Calculated properties

crystal; system; method; remark; energy referenced to 0.75 SrO and 0.25 BaO in the rock-salt structure [meV per formula unit]
rock-salt SrO supercell with 4 of its 16 Sr atoms replaced by Ba; one quasi-random realization, no residual stress; r2SCAN+rVV10; not checked against measurements; 44.7